Compound	Space group	Theory	Average plasma frequency [eV]
Ir2AuBe3	P4/mmm	r2SCAN, from the Fermi surface	6.68
312 MAX phase Ti<sub>3</sub>GeC<sub>2</sub>	-	r2SCAN, from the Fermi surface	4.26
Hf<sub>2</sub>S	P6<sub>3</sub>/mmc	r2SCAN, from the Fermi surface	2.99
C15 HfNi2	Fd-3m	r2SCAN, from the Fermi surface	3.12
CaBeGe	P-6m2	r2SCAN, from the Fermi surface	3.37
Y<sub>4</sub>Si<sub>3</sub>Se	I4/mmm	r2SCAN, from the Fermi surface	3.78
TaGa<sub>2</sub>	Pnma	r2SCAN, from the Fermi surface	3.19
Dy<sub>2</sub>Rh<sub>12</sub>As<sub>7</sub>	P-3	r2SCAN, from the Fermi surface	2.21
rock-salt YS	Fm-3m	r2SCAN, from the Fermi surface	6.93
Sc<sub>2</sub>Mo	Cmcm	r2SCAN, from the Fermi surface	2.28
Sc<sub>2</sub>OsRh	Fm-3m	r2SCAN, from the Fermi surface	6.87
CaIrSn	Pnma	r2SCAN+rVV10, from the Fermi surface	3.98
Na<sub>3</sub>Ag	Pmmn	r2SCAN, from the Fermi surface	4.89
Sc3RhC4	C2/m	r2SCAN, from the Fermi surface	2.01
PbMo6S8	R-3	r2SCAN, from the Fermi surface	1.27
ScHf<sub>4</sub>N<sub>4</sub>	I4/m	r2SCAN, from the Fermi surface	4.13
alpha-MoSi<sub>2</sub>	I4/mmm	r2SCAN+rVV10, from the Fermi surface	2.34
Zr3NiAs2	Pnma	r2SCAN, from the Fermi surface	2.60
ScCu2Al	Fm-3m	r2SCAN, from the Fermi surface	5.16
TaCo<sub>3</sub>Ga<sub>2</sub>	P-3m1	r2SCAN+rVV10, from the Fermi surface	2.13
MgTaN<sub>2</sub>	R-3m	r2SCAN, from the Fermi surface	5.66
L12 Cu<sub>3</sub>Al	Pm-3m	r2SCAN, from the Fermi surface	9.27
AcPt<sub>2</sub>In<sub>4</sub>	Pnma	PBEsol, from the Fermi surface	3.95
CaCu<sub>2</sub>Sn<sub>2</sub>	C2/m	r2SCAN+rVV10, from the Fermi surface	5.22
IrPt2Au	P4/mmm	r2SCAN, from the Fermi surface	5.61
Y<sub>5</sub>Ir<sub>4</sub>Si<sub>10</sub>	P4/mbm	r2SCAN, from the Fermi surface	2.87
CsPdSn	Pnma	r2SCAN+rVV10, from the Fermi surface	2.89
TaZnAl	Amm2	r2SCAN, from the Fermi surface	2.82
Y<sub>4</sub>SbSe<sub>3</sub>	R-3m	r2SCAN, from the Fermi surface	4.49
CuIn<sub>2</sub>Se<sub>4</sub>	I-4	r2SCAN, from the Fermi surface	2.47
HfTa<sub>3</sub>C<sub>2</sub>	P-3m1	r2SCAN, from the Fermi surface	3.03
Os<sub>2</sub>Be<sub>2</sub>Al	P4/mbm	r2SCAN, from the Fermi surface	2.53